First-principles data

crystal	space group	case	functional	surface formation energy [J/m2]
ordered Cd₀.₂Zn₀.₈Se₀.₈Te₀.₂(11-20) surface	R3m, rhombohedral	4.1 Å film	DFT (PBEsol)	0.3